Crystal	Symmetry	System	Theory	Nearest-neighbor distance of In at the dislocation core, charge state -1 [Å]	Loewdin partial charge of the indium atom at the dislocation core, for overall defect charge -1 [e]	Core-centre distance of the minimum-energy site, charge -1 [Å]	Excess Voronoi volume of its most stable site in the clean dislocation core, for charge state -1 [%]
SiC	P63mc	substitutional In on the Si site at a pure-edge threading dislocation (b = a), 4H polytype, Burgers vector 1/3⟨11-20⟩, line along [0001], glide plane (1-100), lowest core structure found, one defect per 10.1 Å of line	r2SCAN	2.18	0.56	0.8	36.3